gallium antimonide (GaSb) (F-43m) (shear plane (111), shear direction [-1-12], remaining stresses zero) was studied in HSE06 on r2SCAN geometries (remark: the same calculation in r2SCAN missed its lab check), where its ideal shear strength τ_max (estimated at the strain where the r2SCAN stress peaks) equals 7.65 GPa.